Simulation summary

With HSE06-D3(BJ)//r²SCAN+rVV10, we obtain for the reaction O-H* + O-Fe(C5H5)* → (O)2Fe* + CpH (later ligand exchange; following O-H* + FeCp2 → O-Fe(C5H5)* + CpH; the grafted Fe is bonded to one O and one OH of the surface) on amorphous SiO₂ with 4.1 OH/nm² (1.45 nm² supercell) (remark: r2SCAN+rVV10 missed its lab check on barriers; a spin crossing wasn't calculated; a structure isn't fully relaxed; may be largely strain; one patch of a glass that a learned potential made; the path was followed in a higher electronic state) an Ea,rev (from adsorbed products) of 2.43 eV. With rev-vdW-DF2//r²SCAN+rVV10, we obtain for the reaction CH3* → CH2* + H* (decomposition of an adsorbed fragment; the group's H moves to a surface Ge atom that is three or more bonds from its site) at the two atoms of one dimer (Ge-CH3 and Ge-H) on Ge(001) 2×1 surface without co-adsorbates (2.56 nm² supercell) (remark: r2SCAN+rVV10 missed its lab check on barriers; a lower path may exist; may be too high, as neighbouring dimers tilt alike at a saddle; other bonds change too) a reverse barrier of 1.82 eV. Calculations on the reaction Ge2H5* + H* → GeH2* + GeH4(g) (elimination from an adsorbed fragment; the group's GeH3 leaves with the other site's H, and its Ge atom bonds to that site) at the two atoms of one dimer (Si-Ge2H5 and Si-H) on otherwise hydrogen-covered, 2×1-reconstructed (001) surface of silicon (cell area 2.36 nm²) with rev-vdW-DF2//r²SCAN+rVV10 (remark: not checked against measurements; a higher saddle may lie on the way; other bonds change too; the saddle covers only part of the step) yield an activation barrier for the reverse reaction, starting from the adsorbed products of 1.06 eV.